First-principles data

1. BaAl2Ge2(100) surface (I4/mmm), film thickness 8.5 Å: r²SCAN (remark: doubtful) DOS near EF (about ±0.2 eV) 0.317 states/eV per atom
2. TaSiC2(010) surface (Cm), film thickness 6.5 Å: HSE (remark: doubtful: it includes the strain energy of another functional's geometry) surface formation energy 1.95 J m-2
3. KIrS2(11-20) surface (R3m), film thickness 9.2 Å: r2SCAN+SOC electron affinity (EA) 2.92 eV
4. La2Zn5Sn (P21/m): r²SCAN a 4.538 Å, unit cell dimension b 9.103 Å, unit cell dimension c 8.663 Å
5. Pd3Tl2S2 (R-3m): r²SCAN DOS near EF (about ±0.4 eV) 0.507 states/eV per atom, GH 15.82 GPa, polycrystalline Young's modulus (Hill) 43.66 GPa, C11 81.92 GPa, C12 60.27 GPa, C13 42.54 GPa
6. PbMn2I6 (C2/m): rVV10 conduction-band effective mass 1.58 m_e
7. Rb2NiBr5(100) surface (I4mm), film thickness 7.4 Å: GGA-PBEsol total magnetic moment per atom 0.12 Bohr magnetons per atom
8. In3Te(11-20) surface (R-3m), film thickness 4.1 Å: GGA-PBEsol (remark: doubtful) DOS near EF (about ±0.2 eV) 0.353 states/eV per atom